| compound | symmetry | method | net spin moment [μ_B/atom] |
|---|---|---|---|
| Zr9Ti3C11 | Cm | r²SCAN | 0.00 |